Calculated properties

Within HSE06@PBE, Ge3Sn2SiN8 [Pm] is found to have a calculated maximum gap around the Fermi energy of 2.825 eV and a calculated HOMO-LUMO gap of 2.825 eV.
Within LDA, a neutral Hf vacancy (next to 5 S and 1 Se) in a sheet of Hf2S3Se (36-atom cell) is found to have an electron affinity χ of 5.24 eV.
Within r2SCAN+rVV10, neutral antisite Pt on the Y sublattice in half-Heusler yttrium platinum bismuthide (24-atom supercell, elemental reference states) is found to have a formation energy of 5.02 eV.
Cu3Sn [P63/mmc] was studied in LDA, where its DOS within ~0.4 eV of EF equals 0.253 states/eV per atom.
Within MACE-MPA-0 (machine-learned potential), Ti-site Hf in titanium nitride (1/16 substitution) is found to have a substitution energy of 0.06 eV.
Within MACE-MPA-0+D3(BJ) (machine-learned potential), a neutral Al-site vacancy (4-fold site) in Al2CTe [R3m] (28-atom supercell, elemental reference states) is found to have a formation energy of 1.64 eV.
hexagonal tantalum disilicide was studied in PBE, where its DOS within ~0.2 eV of EF equals 0.358 states/eV per atom.
Within PBE, N-site C (next to 4 Ga) in Ga2AlN3 [P3m1] (biaxially strained by +4.5% in the (0001) plane ({111} in cubic notation), substituted fraction 1/12) (remark: doubtful: it includes the strain energy of another functional's geometry) is found to have a substitution energy of 3.25 eV.
Within LDA, Au3AgIn [P3m1] is found to have a calculated bandgap of 0.00 eV.
Within PET-OMat-S (machine-learned potential), IGZO(11-20) [R3m] (8.3 Å thick) is found to have a surface energy γ of 0.99 J/m^2.
Within PBE, MgZnO2 [P3m1] is found to have a calculated bandgap of 1.80 eV. When Mg0.5Zn0.5O (alloy) is measured, the band gap is 4.5 eV (film, metastable solid solution).
A two-dimensional structure of VCr2S2Te4 was studied in PBEsol, where its electron work function equals 4.73 eV.
Hf2SnSiO8 [Immm] was studied in PBE0@PBE, where its calculated bandgap equals 4.51 eV.
In-site Sn (site 2 of 3) in In3Al2N5 [R3m] (1/12 substitution) was studied in PBE (remark: doubtful), where its substitution energy equals 0.54 eV.
Within PBE, a sheet of WMoO6 [Pmn21] (2 layers) is found to have a calculated minimum direct band gap of 2.139 eV.
CrMnAs2(0 1 0) [Pmc21] (6.1 Å thick) was studied in PBEsol, where its DOS within ~0.2 eV of EF equals 0.715 states/eV per atom and its spin polarization around the Fermi energy equals 6.87 %.
Within r²SCAN, N-site C (next to 6 Y) in Y3AlN4 [R-3m] (1/16 substitution) is found to have a substitution energy of 4.26 eV.
A slab model of the (10-10) surface of MnNbAs2 (about 9 Å thick, with tin in place of the outermost arsenic) was studied in PBE, where its average nearest-neighbor distance ⟨dNN⟩ equals 2.541 Å, its height difference Δz between the highest and lowest atoms equals 9.222 Å and its shortest interatomic distance between a substituted site and the remainder of the film equals 2.743 Å.
Within optB88-vdW, Ti2SiGe [P-6m2] is found to have a mean carrier speed at the Fermi energy of 3.189 10⁵ m/s.
The (001) surface of TaGe2 [Fddd] (11.1 Å film) was studied in PBE, where its calculated bandgap equals 0.00 eV. When bulk TaGe2 (C40, P6222) is measured, the band gap is 0 eV (a metal, no gap).
InGa2Al3P5N [Cm] was studied in PBE, where its cell volume per atom equals 20.0 Å3/atom.
A two-dimensional structure of gold(I) bromide [P42/ncm] (3L) was studied in r2SCAN+D3(BJ), where its ionization potential equals 5.50 eV.
Te-site Cl (site 3 of 3) in a sheet of Sb4Se3Te3 (1/6 substitution) was studied in PBEsol+D3 (remark: doubtful), where its electron work function equals 4.43 eV.
Ge3C(11-20) [P3m1] (7.2 Å thick) was studied in PBEsol, where its ionization potential equals 4.44 eV.
Neutral antisite Si on the Ni sublattice (site 3 of 3) in CoNi3Si4 [Pm] (32-atom supercell, elemental reference states) was studied in PBEsol, where its formation energy equals 2.36 eV.
NaLiC2(1 0 0) [Imm2] (8.1 Å thick) was studied in PBE, where its average nearest-neighbor distance ⟨dNN⟩ equals 1.819 Å, its z_max − z_min of the slab's atomic positions equals 6.919 Å and its separation of the closest pair of atoms equals 1.262 Å.
Within PBEsol, C substituting for N (next to 4 Nb and 2 Ta) in TaNbN2 [Pmm2] (25% C) is found to have a cell length a of 2.855 Å, a b-axis length of 2.952 Å, a unit cell dimension c of 5.120 Å, an avg. dopant–NN distance (6 neighbors) of 2.220 Å and a relative change in volume per atom of 1.253 %.
Within PBE+D3(BJ), PbCdS2(10-10) [R-3m] (5.8 Å thick) is found to have an ionization potential of 5.02 eV.
Within PBEsol, N substituting for Ge in GeSi5 [P2/m] (1 in 4) is found to have a substitution energy of 0.77 eV.
ZrTiSn3Se10 [Cm] was studied in r2SCAN+D3(BJ), where its density ρ equals 5.583 g/cm^3, its average nearest-neighbor distance ⟨dNN⟩ equals 2.655 Å, its cell length a equals 14.10 Å, its b-axis length equals 3.763 Å, its unit cell dimension c equals 14.44 Å and its conventional-cell β equals 94.03 deg.
Within r²SCAN, Ga-site Zn (site 1 of 2) in GaAlN2 [P3m1] (1/8 substitution) is found to have a cell length a of 3.140 Å, a unit cell dimension c of 10.23 Å, an avg. dopant–NN distance (4 neighbors) of 1.989 Å and a relative change in volume per atom of 0.252 %.
ScInN2 [P4/mmm] was studied in PBEsol, where its conduction-band effective mass equals 0.12 m0.